[DFT-r2SCAN] rhombohedral ordered LiTa0.5Nb0.5O3 in R3, neutral Va_{Li} center (site 1 of 2), 40-atom simulation cell, with respect to the elemental phases: ΔEf = 5.56 eV
[MACE-MPA-0 (machine-learned potential)] monoclinic SrCu2N2 (strontium copper nitride) in P2/m: polycrystalline shear modulus in the Voigt-Reuss-Hill approximation = 39.47 GPa, polycrystalline Young's modulus (Hill) = 101.2 GPa